First-principles data

With r2SCAN+rVV10, we obtain for Pb$_3$O$_4$BF in No. 57 a formation energy of -1.90 eV per atom. With r2SCAN, we obtain for Zn$_2$LaCa$_2$ in No. 63 a density of electronic states at ε$_F$ of 0.61 per eV per atom. With r2SCAN, we obtain for K3Na(SeO3)2 in P-3m1 a bulk-to-shear modulus ratio of 2.06, a longitudinal elastic wave velocity (v$_l$) of 4.19 km s⁻¹, a shear-wave speed c$_s$ of 2.28 km s⁻¹, an average elastic wave velocity v$_m$ of 2.54 km s⁻¹, a Debye temperature T$_D$ of 292 K and a κ$_{min}$ of 0.72 W/(m·K). Calculations on Ni$_2$FeCa$_4$C$_5$ in No. 12 with r2SCAN yield an n-type DOS effective mass of 2.1 m₀, a N$_c$ at 300 K of 7.5e+19 cm⁻³, a CB1–CB2 separation within the CBM spin channel of 0.19 eV, an effective hole mass of 1.4 m₀, a density of states effective mass of holes of 3.6 m₀ and a valence-band effective DOS at 300 K of 1.7e+20 cm⁻³. With HSE06, we obtain for MgSbAsO$_6$ in No. 163 a theoretical E$_g$ (direct) of 4.73 eV, a theoretical SOC-corrected band gap of 4.65 eV and a theoretical direct gap E$_g$,dir with spin-orbit coupling included of 4.73 eV. Calculations on Sc3PdAl3Ge2 in P-62m with r2SCAN yield a number of 4s electrons per germanium atom in filled states of 1.3, an E$_F$-referenced center of mass of the occupied Ge 4s partial DOS of -9.55 eV, a number of 4p electrons per germanium atom in filled states of 3.2 and an E$_F$-referenced center of mass of the occupied Ge 4p partial DOS of -3.53 eV. With r2SCAN, we obtain for Tl$_2$PbCuN$_6$O$_{12}$ in No. 69 an electron effective mass m* of 1.40 m₀. With r2SCAN, we obtain for Ag3ZrCl2F6 in C2/m a shortest Zr–F distance of 2.02 Å, a shortest Ag–F distance of 2.42 Å and a shortest Ag–Cl distance of 2.47 Å. Calculations on Y6BiSb5 in C2/m with r2SCAN+rVV10 yield a lightness in the CIE L*a*b* color space of 69, a color coordinate a* of 0.00, a yellowness (b*) of 1 and a C*$_{ab}$ of 1. Calculations on C$_{26}$H$_{38}$N$_6$Ni in No. 12 with r2SCAN+rVV10 shifted to the HSE06 gap yield a real part of the refractive index for E ∥ b at 589 nm of 1.64, a refractive index at 589 nm at 18° to the c axis of 1.66 and a refractive index n at 27° from [100] (λ = 589 nm) of 1.70. With r2SCAN+rVV10 shifted to the HSE06 gap, we obtain for C$_6$H$_{16}$F$_2$N$_4$O$_2$ in No. 1 a direct absorption onset at α = 1 μm⁻¹ of 6.80 eV, a theoretical E$_{onset}$ − E$_g$ of 0.03 eV, a direct absorption onset at α = 10 μm⁻¹ of 7.06 eV, a coefficient of direct absorption for 589 nm light of 0.00 per μm and an ideal PCE at 0.5 μm absorber thickness (direct transitions only) of 0.0 %. With r2SCAN, we obtain for BaLiGe$_2$ in No. 62 an average Bader volume of Li of 4.2 Å3, an average Bader volume of Ba of 29.2 Å3 and an average Bader volume of Ge of 34.7 Å3. With r2SCAN+rVV10, we obtain for C11H10Cl4N2Pd in P-1 an average QTAIM charge of N of -1.25 e, an average QTAIM charge of H of 0.12 e, an average QTAIM charge of Pd of 0.77 e, an average QTAIM charge of C of 0.20 e and an average QTAIM charge of Cl of -0.41 e. Calculations on Zn$_3$Ir$_2$Ti$_4$ in No. 12 with r2SCAN yield an interband part of Im ε(ω) at a photon energy of 3 eV of 16 and an interband part of Im ε(ω) at a photon energy of 5 eV of 13. Calculations on AlAuTa$_2$ in No. 47 with r2SCAN yield an absorption cross section per unit volume of a small sphere in water from 400 to 700 nm of 12 μm²/μm³ and an absorption cross section per unit volume of a small sphere in water from 700 to 1350 nm of 5.3 μm²/μm³. Calculations on RuGdC$_2$ in No. 63 with r2SCAN yield a net spin moment of 1.71 μ_B/atom. Calculations on NiFeScSi$_2$ in No. 119 with r2SCAN yield a formation energy of -0.64 eV per atom. Calculations on CuNi$_2$ in No. 71 with r2SCAN yield an absorption cross section per unit volume of a small sphere in water from 400 to 700 nm of 17 μm²/μm³ and an absorption cross section per unit volume of a small sphere in water from 700 to 1350 nm of 3.7 μm²/μm³. With r2SCAN, we obtain for the 119Sn Mössbauer parameters of SnNi$_7$ in No. 225 a Sn Mössbauer isomer shift with respect to CaSnO$_3$ or SnO$_2$ of 1.41 mm/s and a quadrupole splitting (QS) at the Sn site of 0.00 mm/s. With r2SCAN, we obtain for BaRh2In in P63/mmc a density of electronic states at ε$_F$ of 0.85 per eV per atom. Calculations on Zn$_2$Ir$_2$B in No. 63 with r2SCAN yield a N(E$_F$) with SOC of 0.25 per eV per atom and a spin-orbit-corrected cohesive energy E$_{coh}$ of 4.70 eV per atom. Calculations on In$_4$Ca$_2$Sr$_2$Ba$_3$ in No. 164 with r2SCAN yield a density of electronic states at ε$_F$ of 0.39 per eV per atom. Calculations on ZnPd$_6$Sr$_2$Si in No. 12 with r2SCAN yield a wavelength of the reflectance dip of 740 nm and a reflectivity at the bottom of the spectral dip of 47 %. With r2SCAN shifted to the HSE06 gap, we obtain for HoSrIO$_6$ in No. 163 an ordinary refractive index at 589 nm of 1.82 and a c-axis refractive index at 589 nm of 1.75.